compound & symmetry & system & functional & result \\
\hline
orthorhombic K$_{5}$InSe$_{4}$ & Pmn2$_{1}$ & - & r2SCAN+rVV10 & D$_{calc}$ 2.86 g/cc; energy above the lowest-energy combination of other phases 18 meV per atom; atomization energy per atom 3.07 eV/atom \\
tetragonal K$_{16}$Na$_{2}$Ni$_{9}$O$_{18}$ & I4/mmm & - & r2SCAN+U & D$_{calc}$ 2.88 g/cc; energy above the lowest-energy combination of other phases 18 meV per atom \\
hexagonal V$_{2}$MoN$_{3}$ & P$\bar{6}$m2 & (20$\bar{2}$1) face & DFT (r2SCAN) & specific surface energy 2.72 J/m^2 \\
orthorhombic PdSn & Pnma & - & DFT (r2SCAN) & r2SCAN electron-phonon resistivity at room temperature in the lowest-resistivity direction 10.37 μΩ·cm; ratio of the largest to the smallest principal resistivity calculated with r2SCAN 1.29; ρ$_{ph}$(77 K) from Ziman's formula with r2SCAN 2.38 μΩ·cm; temperature coefficient of the phonon-limited resistivity at room temperature in r2SCAN 0.347 % per K; Drude momentum relaxation time at room temperature calculated with r²SCAN 14.9 fs; plasma energy ħω_p (r2SCAN) 5.25 eV \\